First-principles data

[PET-OMat-S (machine-learned potential)] Hf1 Se4 Ta1, nanosheet, in-plane strain: +3%, biaxial (remark: without LO-TO splitting): highest-frequency Γ mode without LO–TO splitting = 225 cm⁻¹
[PET-OMat-S (machine-learned potential)] C7 Si6 Sn1 (R3m, rhombohedral), under biaxial strain of +3% in the (0001) plane: strain energy Es = 28.27 meV atom⁻¹, ⟨σ∥⟩ (tension positive) = 12.59 GPa
[MACE-MPA-0 (machine-learned potential)] Al5 P4 Sb1 (I-4, tetragonal): V/N = 22 Å3/atom
[DFT-r2SCAN] Mo1 Se8 Ta1 W2 (Pmm2, orthorhombic) (remark: doubtful: it includes the strain energy of another functional's geometry): ΔEf = -0.7 eV atom⁻¹
[PET-OMat-S (machine-learned potential)] Al1 Pb2 (I4/mmm, tetragonal): V/N = 28 Å3/atom
[DFT-PBE] Au1 Cu1 Sn2 (Pnnm, orthorhombic), under biaxial strain of +1.5% in the (100) plane: density of states N(E) averaged over approximately EF ± 0.2 eV = 0.345 states/eV per atom, strain energy Es = 3.899 meV atom⁻¹, ⟨σ∥⟩ (tension positive) = 2.040 GPa
[AM05] CdZnSe2 (R3m): ΔEf = -0.6 eV atom⁻¹
[DFT-PBEsol] Ge1 N8 Pb3 Si2 (Pm, monoclinic), using the Sn3GeSi2N8 cell parameters: calculated band gap = 0.0 eV